First-principles data

Crystal; Symmetry; Functional; Mean electron effective mass [m_e]
PrSmCl3; C2/m; r2SCAN+rVV10; 1.80
Tl2IrI2Br4; C2/m, monoclinic; r2SCAN+rVV10; 1.60
Na3Pu3TeS8; R-3m, rhombohedral; r²SCAN; 11.00
RbIrH2Cl8; P-1, triclinic; r2SCAN+rVV10; 26.00
SrCa2Te3; P-3m1, trigonal; r2SCAN+rVV10; 0.36
Tl3Tb2SbSe6; C2/m; r2SCAN+rVV10; 0.23
CsTlWS4; P2_1/m, monoclinic; r2SCAN+rVV10; 1.70
(H3O)CdCl3; Pnma, orthorhombic; r2SCAN+rVV10; 0.45
C13H16O4; P21; r2SCAN+rVV10; 10.00
ScInO3; R-3; r²SCAN; 0.48
CuMoTeO6; P-42_1m, tetragonal; r2SCAN+rVV10; 4.20
CsTl2ZnCl5; I4/mcm; r2SCAN+rVV10; 0.66
C17H16BrNO; P2_1, monoclinic; r2SCAN+rVV10; 4.00
CuMn2(PO4)3; P-1, triclinic; r2SCAN+U; 5.20
BiCrSbO6; P42nm; r2SCAN+U; 0.62
Na3SmEr2Te6; C2/m, monoclinic; r2SCAN+rVV10; 0.45
C20H14CuO10; P-1; r2SCAN+rVV10; 12.00
YAgPuS4; Imma; r2SCAN+rVV10; 20.00
CuCrTiS4; Pnma; r²SCAN; 2.90
Mg2FeO3; Cm, monoclinic; r2SCAN+U; 1.00
Sr4Fe3O10; P-1, triclinic; r2SCAN+U; 1.30
AuSbS3; P21/c; r2SCAN+rVV10; 0.41
AuAsF6; C2/c; r²SCAN; 0.80
BaAu2SnS4; I222, orthorhombic; r2SCAN+rVV10; 0.40